## BaCdPF(100) surface in P4/nmm, film thickness 6.6 Å
DFT-PBEsol results
electron affinity χ: 2.9 eV

## zincblende SnGe(110) surface, H-passivated thin film, t = 6.6 Å
PW91 results
electron affinity χ: 3.9 eV

## SiGe(010) surface in Cm, H-passivated thin film, t = 7.9 Å
DFT-PBEsol results
electron affinity χ: 3.5 eV

## InAlO3(11-20) surface in R3c, film thickness 7.7 Å
PBE+D3 results
electron affinity χ: 4.7 eV

## AgCrP2Se6 in C2, 2D sheet, 1L
rev-vdW-DF2 results
electron affinity χ: 4.7 eV

## Li2AgCl3 in Immm, (010) surface, 5.2 Å film
DFT-PBE results
electron affinity χ: 2.6 eV

## GeSi2C2Sn in Cm, (010) surface, 3.4 Å film
vdW-DF-C09 results
electron affinity χ: 3.7 eV

## zincblende GaAs(110) surface in F-43m, film thickness 12.2 Å
DFT (LDA) results
electron affinity χ: 4.4 eV
experiment: electron affinity = 4.07 eV (single crystal, (110) face, photoelectric threshold minus gap)

## InGa2Al2Sb5 in R3m, (11-20) surface, 6.7 Å film
DFT (LDA) results
electron affinity χ: 4.8 eV

## AlNO4(100) surface in P21, film thickness 11.6 Å
PBE0@PBE results
electron affinity χ: 3.9 eV

## TiSiO4(100) surface in Cmmm, film thickness 9.4 Å
HSEsol results
electron affinity χ: 6.6 eV

## K2ClBr(110) surface in P4/mmm, film thickness 13.1 Å
WC results
electron affinity χ: 1.5 eV

## ZrSn3Se8, sheet
DFT-PBEsol results
electron affinity χ: 5.8 eV

## chalcopyrite AgAlSe2(110) surface, film thickness 10.7 Å
DFT-HSE06 results
electron affinity χ: 3.9 eV

## In2TeSe in Cm, sheet, 2 layers
r2SCAN+D3(BJ) results
remark: doubtful
electron affinity χ: 4.3 eV

## MgHg2Te3(100) surface in I-4m2, film thickness 9.2 Å
r2SCAN+rVV10 results
electron affinity χ: 4.2 eV

## Al5P4As(100) surface in I-4, film thickness 17.4 Å
DFT-PBEsol results
electron affinity χ: 4.7 eV

## ZrGeO4(010) surface in Cmmm, film thickness 16.9 Å
DFT-r2SCAN results
electron affinity χ: 5.9 eV

## InSb3Se3Te3, 2D sheet
optB88-vdW results
remark: doubtful
electron affinity χ: 5.0 eV

## monoclinic ZrO2(010) surface in P21/c, film thickness 7.8 Å
DFT-PBEsol results
electron affinity χ: 1.5 eV
experiment: ZrO2 (phase not stated): electron affinity = 2.07 eV

## MgCd2ZnS4(11-20) surface in P3m1, film thickness 6.0 Å
HSE06@PBE results
electron affinity χ: 3.4 eV

## MgCdSe2 in P3m1, (11-20) surface, 6.5 Å film
HSE06@PBE results
electron affinity χ: 3.6 eV

## YSc2N3, (110)-oriented slab, film thickness ~9 Å, {100}-oriented with respect to the parent cubic axes, In in place of the outermost Y
DFT-PBE results
electron affinity χ: 3.7 eV

## 1T-HfS2 in P-3m1, sheet, 4 layers
PBE+D3(BJ) results
electron affinity χ: 5.2 eV